Simulation summary

wurtzite-structure Al0.67Sc0.33N with 16.7% of its cation sites occupied by La, (0001) film at -3% biaxial strain, one quasi-random Al24Sc16La8N48 cell, single domain by DFT (LDA) (remark: not checked against measurements) -> elastic stiffness constant C11 199 GPa, elastic stiffness constant C12 130 GPa, elastic stiffness constant C13 126 GPa, elastic stiffness constant C33 231 GPa, elastic stiffness constant C44 46 GPa
dissociation of adsorbed CHCCHC into adsorbed CCHCC and H on Co(0001) by optB88-vdW//rev-vdW-DF2 (remark: the same calculation in rev-vdW-DF2 missed its lab check) -> activation barrier relative to the adsorbed reactant 1.19 eV
the gas-phase dissociation IrCl3Br → IrCl3 + Br by ωB97M-V//ωB97X-D3(BJ) (remark: not checked against measurements; a ground state's spin is unsure) -> bond dissociation energy at 0 K 1.52 eV
bare (0001)-oriented ruthenium surface, C atom (bonded to 3 H and O) of intact adsorbed SiMe3(OMe), coverage 0.99 per nm² by PBEsol ΔSCF on r2SCAN+rVV10 geometries (remark: not checked against measurements) -> core-level C 1s binding-energy shift (relative to C bonded to 3 H and O in gaseous SiMe3(OMe), after adding the adsorbate-free surface's work function) -0.96 eV
organosilicate glass (SiCOH) with one methyl group to each Si (modelled as Si22C22O33H66), reaction Si-CH3 + NH3 → Si-NH2 + CH4 of one molecule with one Si-CH3 bond, at one 1.84 Å bond picked for a low product, with the attacked Si bonded to 3 O and 1 C, and the leaving C to 3 H and 1 Si at angles of 110°, 112° and 112° to the bond by r2SCAN+rVV10 (remark: barely checked against measurements; the glass is a bond-switching model; probably about 0.2 eV too low, to judge by coupled cluster on molecules) -> transition-state energy relative to the gas-phase molecule and pristine glass 2.36 eV, ΔE‡ relative to the molecule's lowest minimum beside the bond 2.69 eV
free-standing α-Al2O3(11-20) slab (corundum, R-3c) with 4 cation layers, indexed on a 4.8 × 4.8 × 13.0 Å cell, bare by r2SCAN+rVV10 (remark: not checked against measurements) -> avg. bond length of surface O (CN = 2) 1.72 angstrom, average net atomic charge (Bader) of surface oxygen with 2 cation neighbors -1.62 e, avg. bond length of surface O (CN = 3) 1.84 angstrom, average net atomic charge (Bader) of surface oxygen with 3 cation neighbors -1.65 e, avg. bond length of surface O (CN = 4) 1.96 angstrom, average net atomic charge (Bader) of surface oxygen with 4 cation neighbors -1.68 e
surface pair a-Si3N4 (NH2 at 4.3 nm⁻², NH at 4.3 nm⁻²) versus a-SiO2 (OH at 4.1 nm⁻²), initial uptake of MoCl5 after the inhibitor trimethoxy(propyl)silane (100 Pa; a layer with a one-molecule gap in each cell wherever it stays), precursor at 10 Pa by transition-state theory on HSE06-D3(BJ)//r2SCAN+rVV10 (no better than guessing on published processes) (remark: r2SCAN+rVV10 missed its lab check on sticking probabilities; first steps on ideal surfaces, not a film's selectivity; one patch of a glass that a learned potential made; the slab has a lower form; this approach missed its lab check on selectivity; uptake on Si3N4 may be too high; uptake on SiO2 may be too low) -> orders of magnitude by which the uptake rate on Si3N4 exceeds that on SiO2 at 250 °C 0.3, orders of magnitude by which the uptake rate on Si3N4 exceeds that on SiO2 at 400 °C 1.1, orders of magnitude by which the uptake rate on Si3N4 exceeds that on SiO2 at 550 °C 1.6
β-Si3N4(0001) slab carrying 6.0 OH and 6.0 NH surface groups per nm², reaction O-H* + HfI4 → O-HfI3* + HI, 1.50 nm² cell by r2SCAN+rVV10 (remark: the slab has a lower form) -> Bader charge on the reacting O atom in the transition state -1.45 e, Bader charge on the reacting H atom in the transition state 0.24 e, Bader charge on the reacting Hf atom in the transition state 2.18 e, Bader charge on the reacting I atom in the transition state -0.24 e
a-SiO2 surface at a coverage of 4.1 Si-CH3 nm⁻², etch step (*O)3Si(CH3) + HF(g) + HF(g) → (*O)2SiF(CH3) + *OH + HF(g) (HF breaking the Si-O back bond, with a second HF as the proton's relay), at the Si that starts bonded to O at 1.61, O at 1.64, O at 1.66 and C at 1.84 Å, whose 1.66 Å bond breaks, 1.45 nm² cell by RPBE//r2SCAN+rVV10 (remark: not checked against measurements; a better way to the gas may need less; may include the release of crowding strain; one patch of a glass that a learned potential made; one site of one small amorphous model) -> desorption energy E_des of the volatile product 0.09 eV
the reactant complex of the gas-phase ligand exchange TaF5 + AlH(CH3)2 → TaHF4 + Al(CH3)2F, singlet by PW6B95-D3(BJ)//ωB97X-D3(BJ) (remark: not checked against measurements) -> 298 K enthalpy referenced to the isolated reactants -107.0 kJ/mol
the reaction AlH3F* → AlH3* + F* on Al-terminated RuAl(100) by rev-vdW-DF2 (remark: this method puts whole depositions too far uphill) -> ΔrE for separately adsorbed species 0.55 eV
V_C near SiO2/4H-SiC on the polar (0001) and (000-1) faces, 0.6 Å into the 4H-SiC from interface 2, the C face, (000-1), of 4H-SiC against SiO2, at a site bonded to 4 Si by DFT-r2SCAN (remark: one site in one model; shallow levels aren't counted; the defect moves or rebonds away from this site) -> thermodynamically stable charge state with EF at the 4H-SiC valence band maximum 2 e, equilibrium defect charge with EF aligned to the bottom of the conduction band of 4H-SiC -1 e
gas-phase reaction e + GeF2Cl2 → GeFCl2 + F⁺ + 2e by B2GP-PLYP-D3(BJ)//ωB97X-D3(BJ) (remark: not checked against measurements) -> thermodynamic energy threshold E_thr at 0 K 22.53 eV
unpassivated Si(100) reconstructed into asymmetric dimers with p(2×2) periodicity, band of the rock of CH3 bonded to Si (mixed with the antisymmetric Si-C stretch of CH3 bonded to Si; the 3rd highest in wavenumber of 3 such; 2 modes per cell) at the reacting site after the step SiMe3(NMe2) → SiMe3* + NMe2*, 1.2 nm² cell by DFT-PBEsol (remark: not checked against measurements; the product may have lower forms) -> IR band intensity per simulation cell (electric field along the surface normal) 0.0 km/mol
ScNiP in Pnma, orthorhombic, r2SCAN structure, axes b < a < c by DFT-PBEsol (remark: its Fermi surface is small, so slight doping could change this greatly) -> ⟨vF⟩ 2.82 ×10⁵ m/s
metal–ferroelectric–metal stack (P4mm KNbO3 (001) film, RhAl (001) electrodes with Rh termination, short-circuited), 17 cation planes thick, ending in KO, CsCl-type RhAl strained to fit the film, abrupt single-domain model, planes counted from the interface that the polarization points away from by r2SCAN+rVV10 (remark: not checked against measurements; the electrode is strained by up to 5.6%) -> LDOS at EF (cation plane 7) 4.9e-07 per eV per cation, LDOS at EF (cation plane 8) 1.1e-05 per eV per cation, LDOS at EF (cation plane 9) 1.7e-07 per eV per cation, LDOS at EF (cation plane 10) 1.9e-05 per eV per cation, LDOS at EF (cation plane 11) 6.9e-07 per eV per cation, LDOS at EF (cation plane 12) 0.00014 per eV per cation